B3CN3 [R3m] by DFT-r2SCAN -> density 3.50 g/cm³, energy above competing phases 130 meV/atom, cohesive energy 6.85 eV/atom
NaSrAu2 [Cmcm], no spin by DFT-PBE -> density 7.69 g/cm³, cohesive energy 2.72 eV/atom, states at Fermi level 0.34 per eV per atom
CuSr₂SbO₆ [P-1] by DFT-r2SCAN -> density 6.21 g/cm³, energy above competing phases 56 meV/atom, cohesive energy 4.76 eV/atom
TaFe₂Si [Fm-3m] by DFT-r2SCAN -> density 10.73 g/cm³, energy above competing phases 104 meV/atom, cohesive energy 5.78 eV/atom, states at Fermi level 0.26 per eV per atom
Cs2ZnCl2F2 [I4/mmm] by r2SCAN+rVV10 -> density 4.33 g/cm³, energy above competing phases 98 meV/atom, cohesive energy 3.47 eV/atom
AuAgF₇ [Imma] by DFT-PBE -> density 4.38 g/cm³, energy above competing phases 5 meV/atom, cohesive energy 2.53 eV/atom
Fe₂CsF₇ [Immm] by r2SCAN+U -> density 3.82 g/cm³, energy above competing phases 16 meV/atom
MgNiO₂HF [Pmmn] by r2SCAN+U -> density 4.25 g/cm³, energy above competing phases 62 meV/atom
iridarsenite (IrAs₂), spin polarization neglected by DFT-r2SCAN -> density 10.73 g/cm³, cohesive energy 4.83 eV/atom [measured: IrAs2 (arsenopyrite, P21/c): density = 10.83 g/cm³ (298 K)]
CuLi₂As [F-43m] by DFT-r2SCAN -> density 4.84 g/cm³, energy above competing phases 48 meV/atom, cohesive energy 3.02 eV/atom
Ba2AsP5 [P1] by r2SCAN+rVV10 -> density 4.23 g/cm³, energy above competing phases 36 meV/atom, cohesive energy 3.96 eV/atom
MnS₂ [P-3m1] by r2SCAN+rVV10 -> density 3.60 g/cm³, energy above competing phases -58 meV/atom, cohesive energy 4.00 eV/atom [measured: MnS2 (hauerite, Pa-3): density = 3.46 g/cm³ (specific gravity)]
Rh₂NpSi₂ [I4/mmm] by DFT-PBE -> density 10.03 g/cm³, energy above competing phases -82 meV/atom, cohesive energy 5.94 eV/atom, states at Fermi level 1.14 per eV per atom
Li3Ag3Mn2Cl10 [C2/m] by r2SCAN+U+rVV10 -> density 3.60 g/cm³, energy above competing phases 20 meV/atom
Be₁₂Hf [I4/mmm] by r2SCAN+rVV10 -> density 4.11 g/cm³, energy above competing phases 28 meV/atom, cohesive energy 4.27 eV/atom, states at Fermi level 0.19 per eV per atom
FeNaSe₂ [Pna2₁] by DFT-r2SCAN -> density 3.71 g/cm³, energy above competing phases 22 meV/atom, cohesive energy 3.47 eV/atom
PtNiMn₂Sb₂ [R3m] by DFT-r2SCAN -> density 9.08 g/cm³, energy above competing phases 11 meV/atom, cohesive energy 4.13 eV/atom, states at Fermi level 0.31 per eV per atom
SrF₂ [P4/nmm] by DFT-r2SCAN -> density 4.63 g/cm³, energy above competing phases 81 meV/atom, cohesive energy 5.33 eV/atom [measured: SrF2 (fluorite, Fm-3m): density = 4.24 g/cm³, cohesive energy = 5.29 eV per atom]
Hf5Pd4Au2Sn6 [Cm] by DFT-r2SCAN -> density 10.48 g/cm³, cohesive energy 4.96 eV/atom, states at Fermi level 0.502 per eV per atom
Be₂Ta₃SiC [Fd-3m], spin polarization neglected by DFT-r2SCAN -> density 11.26 g/cm³, cohesive energy 6.68 eV/atom, states at Fermi level 0.329 per eV per atom
InAg₅Tm₂ [R-3m], spin polarization neglected by DFT-PBE -> density 10.01 g/cm³, states at Fermi level 0.45 per eV per atom
PbK₂O₃ [P6₃/mcm] by DFT-r2SCAN -> density 5.70 g/cm³, energy above competing phases -60 meV/atom, cohesive energy 3.58 eV/atom
Ti₃MgCN₃ [Pm-3m] by DFT-r2SCAN -> density 4.78 g/cm³, energy above competing phases -13 meV/atom, cohesive energy 6.26 eV/atom, states at Fermi level 0.15 per eV per atom
Os₂Sc [P6₃/mmc] by DFT-r2SCAN -> density 14.26 g/cm³, cohesive energy 7.18 eV/atom, states at Fermi level 0.88 per eV per atom
Li2MnVO4 [Pc] by r2SCAN+U -> density 3.37 g/cm³
CsInI4 [P6222] by DFT-PBE -> density 2.79 g/cm³, energy above competing phases 9 meV/atom, cohesive energy 2.29 eV/atom
Li2CoFeO4 [P2/m] by DFT-r2SCAN -> density 4.71 g/cm³, cohesive energy 4.78 eV/atom
Tl5Tm2Bi3Te10 [C2/m] by r2SCAN+rVV10 -> density 7.91 g/cm³, energy above competing phases 5 meV/atom
VMn₂O₄ [I4₁/amd] by r2SCAN+U -> density 4.72 g/cm³
ZnBaH₄ [F-43m] by DFT-r2SCAN -> density 3.90 g/cm³, energy above competing phases 82 meV/atom, cohesive energy 2.51 eV/atom
AlSi2P5 [Cmc21] by DFT-r2SCAN -> density 2.95 g/cm³, energy above competing phases 136 meV/atom, cohesive energy 3.90 eV/atom, states at Fermi level 0.06 per eV per atom
IrBC₄N₄ [C2/m], spin polarization neglected by DFT-r2SCAN -> density 3.64 g/cm³, cohesive energy 6.24 eV/atom